Compound & Case & Theory & Remark & Result \\
\hline
dissociation of adsorbed Ir(CH₂CHCH₂) into adsorbed Ir(CH₂CCH₂) and H on Ir(111) & - & optB88-vdW//rev-vdW-DF2 & this method puts whole depositions too far uphill & reaction energy (each species adsorbed separately) 0.42 eV \\
the reaction CH3CH2OH* → CH3CH2O* + H* on Rh(111) precovered with 9.9 CO per nm² & 1.01 nm² cell & r2SCAN+rVV10//rev-vdW-DF2 & not checked against measurements; the slab's lower magnetic state isn't used & reaction energy (each species adsorbed separately) 0.37 eV \\
otherwise clean Ge(001)-2×1, strained by +1.5% in its plane & reaction H* + H* → H2(g) (recombinative desorption) at neighbouring atoms of two dimers in one row (Ge-H and Ge-H), 2.64 nm² cell & RPBE//r2SCAN+rVV10 & not checked against measurements & reaction energy (to the separated products) 0.50 eV; reaction energy (to the adsorbed products, before desorption) 0.52 eV; desorption energy of the gaseous product -0.02 eV \\
elementary step *SiH₃I → *SiH₂I + *H on the Si/Ti-terminated (131) facet of TiSi₂ (C54 structure, a < b < c) & - & RPBE//rev-vdW-DF2 & not checked against measurements & reaction energy (each species adsorbed separately) -0.38 eV \\
reaction Ru(cyclo[C(C(CH3)2)CHCHC(CH3)CHCH])* → Ru* + cyclo[C(C(CH3)2)CHCHC(CH3)CHCH]* on Ru(10-11) & - & optB88-vdW//rev-vdW-DF2 & this method puts whole depositions too far uphill & reaction energy (each species adsorbed separately) -0.20 eV \\
unmodified anatase TiO₂(101) & etch step *OH + *OH → *O + H2O(g) (H2O forming from OH and a neighbouring OH; once the site has reacted with 2 HF), 1.16 nm^2 surface supercell & rev-vdW-DF2//r2SCAN+rVV10 & not checked against measurements; the initial surface may have a lower form & reaction energy (to the separated products) 0.97 eV; reaction energy (to the adsorbed products, before desorption) 0.30 eV \\
loss of one H atom from adsorbed CH₃C(C)CH₂ to the surface, forming CH₃C(C)CH* and H*, on Si-terminated TaSi₂(101̄2) & - & RPBE//rev-vdW-DF2 & not checked against measurements; the surface itself rearranges & reaction energy (each species adsorbed separately) -0.34 eV \\
loss of one H atom from adsorbed TaH(CH₃)₃Cl to the surface, forming Ta(CH₃)₃Cl* and H*, on Al-terminated Al₃Ta(110) & - & optB88-vdW//rev-vdW-DF2 & this method puts whole depositions too far uphill & reaction energy (each species adsorbed separately) 0.21 eV \\
the reaction Al(CH3CH(CH2)CH3)2* + TiF4* → Al(CH3CH(CH2)CH3)2F* + TiF3* on Al-terminated Al3Ti(110) & - & optB88-vdW//rev-vdW-DF2 & this method puts whole depositions too far uphill & reaction energy (each species adsorbed separately) 0.50 eV \\
Si₀.₅Ge₀.₅(100)-2×1 with one H saturating the dangling bond of each dimer atom & etch step (*Si)Si(OH)3 + H2O(g) + H2O(g) → *SiH + H2O(g) + Si(OH)4(g) (H2O breaking the last Si-Si back bond, with a second H2O as the proton's relay; once the site has reacted with 2 H2O), Si site with initial bond lengths Si–O 1.63, 1.64, 1.65 Å and Si–Si 2.36 Å, 2.36 Å bond cleaved, 1.22 nm² cell & HSE06-D3(BJ)//r2SCAN+rVV10 with a CCSD(T) cluster correction & not checked against measurements; may include the relief of strain in an etched pit; one random arrangement of the alloy & reaction energy (from the separated reactants to the separated products) -1.14 eV; reaction energy (from the separated reactants to the adsorbed products, before desorption) -1.89 eV; desorption energy of both gaseous products 0.75 eV \\
decomposition of adsorbed Ti(CH₃CH(CH₃)OH)(NH) to adsorbed Ti(NH) and CH₃CH(CH₃)OH species on the N/Ti-terminated (100) surface of TiN & - & r2SCAN+rVV10//rev-vdW-DF2 & this method puts whole depositions too far uphill & reaction energy (each species adsorbed separately) 0.78 eV \\
AlN(0001) slab in which three of every four top aluminum atoms carry NH₂ and the fourth carries NH₃ & reaction N-H* + Ru(EtCp)2 → N-Ru(EtCp)* + EtCpH (Ru(EtCp)2 = bis(ethylcyclopentadienyl)ruthenium), simulation cell cross-section 1.00 nm² & optB88-vdW//r2SCAN+rVV10 & not checked against measurements; the polar slab has an unscreened field & reaction energy (from the separated reactants to the separated products) 0.81 eV \\